| compound | symmetry | functional | remark | ω_max(Γ) [cm^-1] |
|---|---|---|---|---|
| RbScTe2 (rubidium scandium telluride) | R-3m | r2SCAN+rVV10 | without LO-TO splitting | 240 |